Simulation summary

| Compound | Space group | Case | Method | HSE06 gap at a Fock exchange fraction of 10% [eV] |
|---|---|---|---|---|
| tetragonal V₃O₄ | I4₁md | share: 10 | HSE06 with 10% exact exchange | 0.71 |